Calculated properties

tetragonal PbTiO<sub>3</sub> (space group P4mm), N dopant on an O site (1-fold site), biaxial ε<sub>∥</sub> = +0.5% on (001), 8.33% N by PBE -> lattice constant a 3.861 Å, lattice constant c 4.670 Å, mean distance from the doped site to its nearest neighbour 1.827 Å, change in volume per atom -1.114 %
alpha-Ti (space group P6<sub>3</sub>/mmc), (11-20)-oriented surface, d<sub>slab</sub> = 5.9 Å by MEAM (force field) -> surface energy 2.34 J/m² [experimental value: Ti (P63/mmc): mean surface energy = 1.7 J/m²]